Computed values

When the reaction Al(C2H5)2(acac)* → Al(C2H5)(acac)* + C2H5* on Al-terminated RuAl(100) (acac: acetylacetonate) is calculated with harmonic transition-state theory on r2SCAN+rVV10//rev-vdW-DF2 (remark: the same calculation in rev-vdW-DF2 missed its lab check on barriers), the log10 of the forward rate constant in s⁻¹ at 200 °C is 6.6, the log10 of the forward rate constant in s⁻¹ at 300 °C is 7.6, the log10 of the forward rate constant in s⁻¹ at 400 °C is 8.3, the log10 of the reverse reaction rate per site in s⁻¹ at unit coverages and 300 °C is 6.5 and the base-10 logarithm of the reactive sticking coefficient at 300 °C is 0.0.

When the reaction C2H5* → C2H4* + H* on Co/Si-terminated CoSi(100) precovered with 15.4 Si per nm² (1.17 nm² cell) is calculated with harmonic transition-state theory on rev-vdW-DF2 (remark: this method missed its lab check on clean surfaces' barriers; the surface itself rearranges; the layer rearranges into a higher form than its reference, and a lower one may exist), the log10 of the forward rate constant in s⁻¹ at 200 °C is -3.8, the log10 of the forward rate constant in s⁻¹ at 300 °C is -0.9, the log10 of the forward rate constant in s⁻¹ at 400 °C is 1.2 and the log10 of the reverse reaction rate per site in s⁻¹ at unit coverages and 300 °C is -2.2.

When the elementary step *PO → *O + *P on Co(0001) is calculated with harmonic transition-state theory on r2SCAN+rVV10//rev-vdW-DF2 (remark: the same calculation in rev-vdW-DF2 missed its lab check on barriers), the log10 of the forward rate constant in s⁻¹ at 200 °C is 8.0, the log10 of the forward rate constant in s⁻¹ at 300 °C is 8.8, the log10 of the forward rate constant in s⁻¹ at 400 °C is 9.3 and the log10 of the reverse reaction rate per site in s⁻¹ at unit coverages and 300 °C is 6.1.

We ran harmonic transition-state theory on r2SCAN+rVV10//rev-vdW-DF2 on CH3CH(CH3)CH(CH3)CH3* → CH3CH(CH3)C(CH3)CH3* + H* on Ru(10-11) (remark: the same calculation in rev-vdW-DF2 missed its lab check on barriers) and found that its log10 of the forward rate constant in s⁻¹ at 200 °C is 5.4, its log10 of the forward rate constant in s⁻¹ at 300 °C is 6.6, its log10 of the forward rate constant in s⁻¹ at 400 °C is 7.4, its log10 of the reverse reaction rate per site in s⁻¹ at unit coverages and 300 °C is 3.9 and its base-10 logarithm of the reactive sticking coefficient at 300 °C is -1.1.

We ran harmonic transition-state theory on r2SCAN+rVV10//rev-vdW-DF2 on Rh(CH2CHCH2)(CO)2* decomposition to Rh(CH2CHCH2)(CO)* + CO* on an Si-terminated MnP-type RhSi(011) slab with axes labelled so that b < a < c (remark: the same calculation in rev-vdW-DF2 missed its lab check on barriers) and found that its log10 of the forward rate constant in s⁻¹ at 200 °C is 7.6, its log10 of the forward rate constant in s⁻¹ at 300 °C is 8.6, its log10 of the forward rate constant in s⁻¹ at 400 °C is 9.4, its log10 of the reverse reaction rate per site in s⁻¹ at unit coverages and 300 °C is 5.9 and its base-10 logarithm of the reactive sticking coefficient at 300 °C is 0.0.

When the reaction CH2C* → CH2* + C* on Si-terminated TiSi(210) (axes b < c < a) is calculated with harmonic transition-state theory on RPBE//rev-vdW-DF2, the log10 of the forward rate constant in s⁻¹ at 200 °C is -7.0, the log10 of the forward rate constant in s⁻¹ at 300 °C is -3.5 and the log10 of the forward rate constant in s⁻¹ at 400 °C is -1.1.

We ran harmonic transition-state theory on r2SCAN+rVV10//rev-vdW-DF2 on AlHCl* → AlH* + Cl* on Al/Co-terminated CoAl(110) (remark: the same calculation in rev-vdW-DF2 missed its lab check on barriers; the slab's lower magnetic state isn't used) and found that its log10 of the forward rate constant in s⁻¹ at 200 °C is 0.5, its log10 of the forward rate constant in s⁻¹ at 300 °C is 2.6, its log10 of the forward rate constant in s⁻¹ at 400 °C is 4.0 and its log10 of the reverse reaction rate per site in s⁻¹ at unit coverages and 300 °C is 8.7.

We ran harmonic transition-state theory on optB88-vdW//rev-vdW-DF2 on the elementary step CCHCHCHCC* + * → CCHCHCHC* + C* on Ir(111) (remark: the same calculation in rev-vdW-DF2 missed its lab check on barriers) and found that its log10 of the forward rate constant in s⁻¹ at 200 °C is 3.0, its log10 of the forward rate constant in s⁻¹ at 300 °C is 4.8, its log10 of the forward rate constant in s⁻¹ at 400 °C is 6.0 and its log10 of the reverse reaction rate per site in s⁻¹ at unit coverages and 300 °C is 0.6.